Computed values

crystal, symmetry, case, method, calculated Eg [eV]
Ba2Lu2CuAgS6, Amm2, -, hybrid DFT (HSE06), 2.22
ZrNbNO3, P21, -, HISS, 4.39
Sc4Te4Se, C2/m, "(110) facet, 11.3 Å film", HISS, 0.00
dittmarite-type KH2NiPO5, -, "(100) facet, 11.0 Å film", hybrid DFT (HSE06), 4.48
Fe5CoNi4, P4/m, "(101) surface, 8.9 Å film", hybrid DFT (HSE06), 0.00
NbVO5, P21/m, -, hybrid DFT (HSE06), 3.53
InAl2P3, Cc, -, TASK, 2.56
Mg2CoBr6, P-31m, "two-dimensional crystal, 2 layers", HSEsol, 3.62